First-principles data

Within r2SCAN+D3(BJ), a bismuth-on-sulfur substitution (site 7 of 7) in ordered WS₁.₇₅Se₀.₂₅ (P3m1, No. 156) (1 in 21) is found to have a substitution energy of 3.18 eV.
A nickel-on-vanadium substitution in N2 V1 W1 (Imm2, No. 44) (1 in 8) was studied in r2SCAN+rVV10 (remark: doubtful: it includes the strain energy of another functional's geometry), where its substitution energy equals 2.60 eV.
A selenium-on-tellurium substitution in rocksalt lead(II) telluride (Fm-3m, No. 225) (1 in 16) was studied in revTPSS (remark: doubtful: it includes the strain energy of another functional's geometry), where its substitution energy equals -0.25 eV.
An iron-on-silicon substitution in C2 Si1 Ta1 (P6₃mc, No. 186) (1 in 8) was studied in DFT-PBE, where its substitution energy equals 1.23 eV.
An oxygen-on-nitrogen substitution in a sheet of B1 Br2 N1 Y2 (1 in 4) was studied in DFT-PBE, where its substitution energy equals -2.22 eV.
Within DFT-r2SCAN, a gold-on-copper substitution in Ca1 Cu1 P1 (P6₃/mmc, No. 194) (1 in 8) is found to have a substitution energy of 0.03 eV.
Within TPSS, a chlorine-on-oxygen substitution (site 1 of 2) in dipotassium peroxide (P-62m, No. 189) (1 in 18) (remark: doubtful: it includes the strain energy of another functional's geometry) is found to have a substitution energy of -0.59 eV.
Within DFT-PBEsol, a zinc-on-indium substitution in CuAu-I ordered In₀.₅Ga₀.₅As (P-4m2, No. 115) (1 in 8) is found to have a substitution energy of 0.36 eV.
A scandium-on-molybdenum substitution (site 2 of 2) in Mo3 S8 V1 (Imm2, No. 44) (1 in 6) was studied in PBE+D3(BJ), where its substitution energy equals 0.11 eV.
Within DFT-PBE, a copper-on-platinum substitution in C15 CaPt₂ (1 in 16) is found to have a substitution energy of 0.87 eV.
As substituting for Se in Ga4SeS3 (P3m1) (under -2.4% of biaxial strain in the (0001) plane, 1 in 4) was studied in PBE+D3(BJ) (remark: doubtful), where its substitution energy equals 1.66 eV.
A titanium-on-chromium substitution in Cr2 Cu1 Se4 (I4₁/amd, No. 141) (1 in 8) was studied in DFT (LDA), where its substitution energy equals -2.04 eV.
A phosphorus-on-sulfur substitution in shandite Rh₃Sn₂S₂ (R-3m, No. 166) (1 in 8) was studied in PET-OMAD-S (machine-learned potential), where its substitution energy equals 0.16 eV.
Within PET-OMat-S (machine-learned potential), Fe substituting for Co in costibite CoSbS (Pmn21) (1 in 8) is found to have a substitution energy of 0.24 eV.
Within DFT-PBE, P substituting for N (site 2 of 2) in Hf5C2N3 (C2/m) (1 in 9) (remark: doubtful) is found to have a substitution energy of 2.54 eV.
Within SevenNet-0 (machine-learned potential), Ni substituting for Co (6-fold site) in Co9S8 (I4/mmm) (1 in 18) is found to have a substitution energy of 0.15 eV.